β-Si<sub>3</sub>N<sub>4</sub>, P-on-Si substitution paired with a vacancy on the N sublattice, charge -3, spin 1/2, on the N site with 3 Si at a mean 1.74 Å, about Cs symmetry, nucleus: N with 2 Si at 1.62 to 1.63 Å, 2.75 Å from the atom with the most spin
functional: r²SCAN on HSE06 geometries
remark: its atoms moved far from the named sites; in a test radical the isotropic part was over 25% off the all-electron value
isotropic ¹⁴N hfcc: 49.0 MHz
¹⁴N dipolar HFCC A<sub>dip</sub> (A∥ = A<sub>iso</sub> + 2A_dip): 5.61 MHz

Si2N2O (Cmc21), N on O's site, charge 0, spin 1/2, about Cs symmetry, nucleus: N with 3 Si at 1.72 to 1.73 Å, 2.76 Å from the atom with the most spin, mean of 2 alike
functional: DFT-HSE06
isotropic ¹⁴N hfcc: 1.60 MHz
¹⁴N dipolar HFCC A<sub>dip</sub> (A∥ = A<sub>iso</sub> + 2A_dip): 1.77 MHz
¹⁴N nuclear quadrupole coupling constant: -2.06 MHz
EFG asymmetry (V<sub>xx</sub> − V<sub>yy</sub>)/V<sub>zz</sub>: 0.05
spin-up minus spin-down electron count in the atom's Voronoi cell: 0.028 electrons
s-orbital spin population in the atom's PAW sphere: 0.001 electrons

wurtzite GaN (P63mc), vacancy of N, charge +2, spin 1/2, about C3v symmetry, nucleus: N with 4 Ga at 1.89 to 1.98 Å, 1.89 Å from the atom with the most spin, mean of 6 alike
functional: r²SCAN on HSE06 geometries
remark: this charge is never the stable one; in a test radical the isotropic part was over 25% off the all-electron value
isotropic ¹⁴N hfcc: 4.47 MHz
¹⁴N dipolar HFCC A<sub>dip</sub> (A∥ = A<sub>iso</sub> + 2A_dip): 1.41 MHz

zincblende BN, native N interstitial, charge +1, spin 1, about D2d symmetry, nucleus: N with 1 N at 1.24 Å and 2 B at 1.49 Å, part of the defect and with the most spin, mean of 2 alike
functional: PBEsol on HSE06 geometries
isotropic ¹⁴N hfcc: 6.68 MHz
¹⁴N dipolar HFCC A<sub>dip</sub> (A∥ = A<sub>iso</sub> + 2A_dip): 16.3 MHz
¹⁴N nuclear quadrupole coupling constant: -1.01 MHz
spin-up minus spin-down electron count in the atom's Voronoi cell: 0.674 electrons

AlN, vacancy on the N sublattice, charge -2, spin 1/2, about Cs symmetry, nucleus: N with 4 Al at 1.87 to 2.02 Å, 2.02 Å from the atom with the most spin, mean of 2 alike
functional: DFT-HSE06
isotropic ¹⁴N hfcc: 13.4 MHz
¹⁴N dipolar HFCC A<sub>dip</sub> (A∥ = A<sub>iso</sub> + 2A_dip): 1.13 MHz
spin-up minus spin-down electron count in the atom's Voronoi cell: 0.026 electrons
s-orbital spin population in the atom's PAW sphere: 0.004 electrons
integrated p spin density inside the atomic PAW sphere: 0.013 electrons